First-principles data

Crystal  Symmetry  Theory  Wavelength (dip in reflectance) [nm]  Reflectance (dip in reflectance) [%]
Mg₅AgZn₄  #123  DFT-r2SCAN  520  79
La₃Bi₂Sb  #71  r²SCAN+rVV10  650  36